DFT results

Within r2SCAN+rVV10, monoclinic TiMgCl4 [P2/c, monoclinic] is found to have a mean atomic volume of 22.2 Å^3/atom.